Simulation summary

Task: estimate the PET-OMat-S (machine-learned potential) result for rhombohedral Al₄NPSb₂ (R3m).
Answer: elastic tensor component C11 -1.84 GPa, elastic tensor component C12 126.4 GPa, elastic tensor component C13 44.19 GPa, elastic tensor component C33 144.5 GPa and elastic tensor component C44 20.83 GPa

Q: What does WC give for vacancy-ordered double perovskite rubidium hexaiodopalladate(IV) (remark: doubtful)?
A: The elastic tensor component C11 is 17.50 GPa, the elastic tensor component C12 is 18.53 GPa and the elastic tensor component C44 is 10.07 GPa.

Q: What does PET-OMat-S (machine-learned potential) give for tetragonal MnLi₃ (P4/mmm)?
A: The elastic tensor component C11 is 57.79 GPa, the elastic tensor component C12 is -7.41 GPa, the elastic tensor component C13 is 11.71 GPa, the elastic tensor component C33 is 31.32 GPa, the elastic tensor component C44 is 14.78 GPa and the highest Γ-point phonon frequency of the simulation cell is 395.4 1/cm.

Task: estimate the PET-OMat-S (machine-learned potential) result for tetragonal RhCuAl₄ (I422).
Answer: elastic tensor component C11 126.0 GPa, elastic tensor component C12 127.9 GPa, elastic tensor component C13 66.19 GPa, elastic tensor component C33 145.6 GPa and elastic tensor component C44 22.84 GPa

Q: What does r2SCAN give for cubic Ti₃Mn (Pm-3m) (remark: doubtful: the cell is unstable against strain in DFT)?
A: The elastic tensor component C11 is 97.32 GPa, the elastic tensor component C12 is 100.1 GPa and the elastic tensor component C44 is 76.89 GPa.

Task: estimate the PET-OMat-S (machine-learned potential) result for cubic tin(II) oxide (SnO) (Fm-3m) (using the NiO cell parameters).
Answer: elastic tensor component C11 898.7 GPa, elastic tensor component C12 104.1 GPa and elastic tensor component C44 -434.6 GPa

Q: What does PBEsol give for rhombohedral lead(II) titanate (PbTiO₃) (R3m) (remark: doubtful: the cell is unstable against strain in DFT)?
A: The elastic tensor component C11 is 259.7 GPa, the elastic tensor component C12 is 97.86 GPa, the elastic tensor component C13 is 61.34 GPa, the elastic tensor component C33 is 201.2 GPa and the elastic tensor component C44 is -45.04 GPa.

Q: What does PET-MAD-S 1.6 (machine-learned potential) give for PbAg4Sb2 (R-3m)?
A: The elastic tensor component C11 is 103.4 GPa, the elastic tensor component C12 is 54.91 GPa, the elastic tensor component C13 is 47.14 GPa, the elastic tensor component C33 is 73.94 GPa and the elastic tensor component C44 is 12.62 GPa.